Calculated properties

## InPaO4(111) surface (No. 13)
r²SCAN results
E_vac − E_VBM: 6.8 eV

## Ca2MgMoO6 (No. 146)
HSE results
calculated smallest direct gap: 3.93 eV
calculated band gap in the presence of spin-orbit coupling: 3.92 eV

## LiCa15In31GeO64 (No. 160)
r²SCAN results
magnetic moment: 0.0 μ_B/atom

## Zn3(OH)2Se2 (No. 43)
HSE results
calculated band gap: 1.9 eV